{"compound": "Li3Cu3Zn2Al6SeS13", "space_group": "#1", "method": "r2SCAN meta-GGA", "E_f [eV/atom]": -1.14}
{"compound": "WReAlSi", "space_group": "#129", "method": "r2SCAN meta-GGA", "ρ [g/cm3]": 12.55, "E_hull (compound itself excluded from the hull) [meV/atom]": 88, "cohesive energy of the solid [eV/atom]": 6.25, "DOS(EF) [per eV per atom]": 0.22}
{"compound": "AcWN3", "space_group": "#99", "method": "HSE06 hybrid DFT", "E_f [eV/atom]": -0.98}
{"compound": "(103)-oriented LuCo2P2 surface", "space_group": "#139", "method": "r2SCAN meta-GGA", "E_surf [J m-2]": 1.46}
{"compound": "CaMgS2", "space_group": "P3m1", "method": "r²SCAN+rVV10, without spin-orbit coupling, at 300 K", "conduction-band density of states effective mass [mₑ]": 0.91, "m*_DOS,h [mₑ]": 4.86}
{"compound": "double perovskite Ba2LuNbO6", "method": "r2SCAN meta-GGA", "magnetic moment [μB/atom]": 0.00}
{"compound": "Ti5HgPbB8", "space_group": "P3m1", "method": "r2SCAN meta-GGA", "ρ [g/cm3]": 7.20, "cohesive energy of the solid [eV/atom]": 5.91, "DOS(EF) [per eV per atom]": 0.245}
{"compound": "(001)-oriented RbIrGa4Ge2 surface", "space_group": "#123", "method": "r2SCAN meta-GGA", "E_surf [J m-2]": 0.40}
{"compound": "La4C9", "space_group": "R3c", "method": "r2SCAN meta-GGA", "modulus of rigidity (G) [GPa]": 43, "elastic modulus (E) [GPa]": 112}
{"compound": "BaAg2GeS4", "space_group": "I-42m", "measured": "density 4.93 g/cm³ (tetragonal, calculated from X-ray cell)", "method": "r2SCAN meta-GGA", "ρ [g/cm3]": 4.85, "E_hull (compound itself excluded from the hull) [meV/atom]": -33, "cohesive energy of the solid [eV/atom]": 3.85}
{"compound": "tricopper antimonide (Cu3Sb)", "space_group": "#194", "method": "r²SCAN+rVV10", "ρ [g/cm3]": 9.04, "E_hull (compound itself excluded from the hull) [meV/atom]": 80, "cohesive energy of the solid [eV/atom]": 3.72, "DOS(EF) [per eV per atom]": 0.23}
{"compound": "(100)-oriented Ba3GaN3 surface", "space_group": "#14", "method": "the study of adsorption in HSE06+D4 (starting from r²SCAN+rVV10's structures)", "adsorption energy of oxygen from HSE06 with the D4 dispersion correction [eV]": 0.31, "adsorption energy of sulfur from HSE06 with the D4 dispersion correction [eV]": -2.33, "E_ads(O) − E_ads(S) (HSE06+D4) [eV]": 2.65}
{"compound": "Cs5H4", "space_group": "P-3m1", "method": "r²SCAN+rVV10", "E_f [eV/atom]": -0.22}
{"compound": "(11-1)-oriented OsSbP surface", "space_group": "#14", "method": "r2SCAN meta-GGA", "E_surf [J m-2]": 1.39}
{"compound": "Sc6In2N5", "space_group": "P63/mmc", "system": "(0001) surface", "method": "r2SCAN meta-GGA", "electron work function [eV]": 4.31}
{"compound": "(21-30)-oriented Re3Pt4 surface", "space_group": "#176", "method": "r2SCAN meta-GGA", "electron work function [eV]": 4.78}